Computed values

Within r2SCAN, a (011)-oriented MoBiCaNaO₆ surface (space group P2₁, #4) is found to have a γ_surf of 0.64 J/m^2. NaCaTiNbO6 (space group R3) was studied in PBEsol, where its modulus of elasticity in shear equals 64 GPa and its Young's modulus (Y) equals 166 GPa. Within GW (G0W0 from r2SCAN), PdSe₂O₅ (space group C2/c, #15) is found to have a calculated bandgap of 2.97 eV. WBa₄O₇ (space group C2/c, #15) was studied in HSE06, where its average volume per atom equals 17.4 A^3/atom. MoW₂Te₄ (space group P1̄, #2) was studied in r2SCAN+rVV10, where its average volume per atom equals 25.7 A^3/atom. The (100) surface of karrooite (MgTi2O5) (space group Cmcm) was studied in r2SCAN, where its γ_surf equals 1.00 J/m^2. Within r2SCAN, a (100)-oriented Nb₃N₅ surface (space group Cmcm, #63) is found to have a γ_surf of 1.23 J/m^2. Within HSE06, ordered Bi₂Te₁.₅Se₁.₅ (space group R3m, #160) is found to have a calculated bandgap of 0.63 eV. Within HSE06, laughing gas (space group Pnma, #62) is found to have a calculated bandgap of 7.55 eV. a (012̄)-oriented Zr₃Y₄O₁₂ surface (space group P1̄, #2) was studied in r2SCAN, where its γ_surf equals 0.99 J/m^2. Within HSEsol, Sc₂SrSe₄ (space group P2/m, #10) is found to have an average volume per atom of 26.4 A^3/atom. LaSb₃O₁₄P₂ (space group R3̄m, #166) was studied in DD-RSH-CAM with spin-orbit coupling, where its calculated difference between the lowest direct and fundamental band gaps (E_dir − Eg) in DD-RSH-CAM equals 0.00 eV. Within r2SCAN, the (001) surface of La22YThOTe46 (space group P1) (remark: on the OTe11 side of (001), N next to Th, H to La and O) is found to have an activation barrier Ea for NH₃(ads) dissociation calculated with the r2SCAN functional of 0.40 eV and a r2SCAN saddle-point energy for NH₃ dissociation of -0.76 eV. TlIn7Te8Se4 (space group P1) was studied in r2SCAN, where its calculated density equals 5.51 g cm⁻³, its energy relative to the most stable decomposition products equals 44 meV atom⁻¹ and its cohesion energy equals 2.84 eV atom⁻¹. Within r2SCAN, Ta₄LiNaTe₃ (space group Cmcm, #63) is found to have an average volume per atom of 23.3 A^3/atom. Mo₇Se₂₀ (space group P3, #143) was studied in r2SCAN+rVV10, where its static dielectric constant for point-charge screening equals 9.2.